{"compound": "PbSc2RuO6", "space_group": "No. 146", "system": "(0001) biaxial strain, ε_∥ = +2%, ε_⊥ = 0", "method": "PBEsol+DMFT", "largest screened d-shell local moment in the paramagnetic phase [μB]": 1.742, "largest instantaneous d-electron local moment [μB]": 2.086}
{"compound": "Sn3Si2", "space_group": "No. 44", "system": "-1% uniaxial deformation along [010]", "method": "HSE06", "E_strain [meV/atom]": 0.927, "applied uniaxial stress (σ > 0 for tension) [GPa]": -1.042}